First-principles data

Q: What does r²SCAN give for CsThIr₄Ge₄ [P4mm]?
A: The B_0 is 58 GPa.

Task: estimate the r²SCAN result for BaLa₂Ni₆B₆C₃ [I4/mmm].
Answer: B_0 160 GPa

Q: What does r2SCAN+rVV10 give for TlAlO2(OH)2 [Pc]?
A: The B_0 is 98 GPa.

Task: estimate the r²SCAN result for YHg₂ [P6/mmm].
Answer: B_0 74 GPa

Task: estimate the GGA-PBEsol result for Ag3Sb [P63/mmc].
Answer: B_0 100 GPa

Task: estimate the r2SCAN+rVV10 result for LiZn₂AlO₄ [Pmn2₁].
Answer: B_0 125 GPa

Task: estimate the r²SCAN result for Na₁₀TaGaP₆ [Pc].
Answer: B_0 34 GPa

Task: estimate the r²SCAN result for Ta₈AsS [P4mm].
Answer: B_0 119 GPa

Q: What does r²SCAN give for NaRhPtSi [Cmcm]?
A: The B_0 is 114 GPa.

Q: What does r²SCAN give for Ti₃Rh₂AgAu [Cmmm]?
A: The B_0 is 153 GPa.

Q: What does r²SCAN give for Cs₂Zr₂₇Bi₁₈N₁₈ [P6̄m2]?
A: The B_0 is 44 GPa.

Task: estimate the r²SCAN result for Hf3Zr5N2 [Ibam].
Answer: B_0 129 GPa

Q: What does r²SCAN give for YSc₈GaS₁₀ [P1̄]?
A: The B_0 is 75 GPa.

Q: What does r2SCAN+rVV10 give for NaDySe₂ [R3̄m]?
A: The B_0 is 45 GPa.

Q: What does r²SCAN give for Cs₂Li₂SiO₄ [P1̄]?
A: The B_0 is 44 GPa.

Task: estimate the r²SCAN result for ErBeAl [P6₃mc].
Answer: B_0 82 GPa

Task: estimate the r²SCAN result for W₅MnC₆ [P6̄2m].
Answer: B_0 362 GPa

Q: What does r2SCAN+rVV10 give for CsHgCl3 [P32]?
A: The B_0 is 18 GPa.

Q: What does r²SCAN give for RbCuPtS₃ [P3̄1m]?
A: The B_0 is 59 GPa.

Task: estimate the r2SCAN+rVV10 result for RbTi₁₀O₃N₈ [R3̄m].
Answer: B_0 244 GPa

Q: What does r²SCAN give for BiAlWO₆ [P31c]?
A: The B_0 is 90 GPa.

Task: estimate the r2SCAN+rVV10 result for ReN₂H [P6₃mc].
Answer: B_0 181 GPa

Q: What does r2SCAN+U give for Li4WO5 [P-1]?
A: The B_0 is 94 GPa.

Q: What does r²SCAN give for Gd₁₂V₁₁O₃₆ [P1̄]?
A: The B_0 is 175 GPa.

Q: What does r²SCAN give for CaTe₂O₅ [P4₂/nbc]?
A: The B_0 is 47 GPa.

Task: estimate the r²SCAN result for V₃W [Fm3̄m].
Answer: B_0 189 GPa

Q: What does r2SCAN+rVV10 give for Cs₂Mn₄Se₅ [I4/m]?
A: The B_0 is 24 GPa.

Q: What does r²SCAN give for Na₂Si₂O₅ [Pbam]?
A: The B_0 is 50 GPa.

Task: estimate the r2SCAN+rVV10 result for CuIrTe4 [P21/c].
Answer: B_0 86 GPa

Q: What does r2SCAN+rVV10 give for Hg₂Mo₂O₇ [P1̄]?
A: The B_0 is 56 GPa.

Q: What does GGA-PBEsol give for Ta₃AlSi₅ [C2]?
A: The B_0 is 188 GPa.

Q: What does r2SCAN+U give for NdFeO3 [Pnma]?
A: The B_0 is 184 GPa.